DFT results

Crystal	Symmetry	Case	Method	Remark	⁹¹Zr nuclear quadrupole coupling constant (NQCC) [MHz]
HfZrO4	Pc	Ga on Hf's site next to W on Hf's site, polar orthorhombic phase, Hf and Zr in alternate (001) planes, charge -2, spin 3/2, about C1 symmetry, nucleus: Zr with 7 O at 2.04 to 2.25 Å, 3.43 Å from the atom with the most spin	PBEsol on HSE06 geometries	not checked against measurements; the sign means little, as η is near 1	-15.3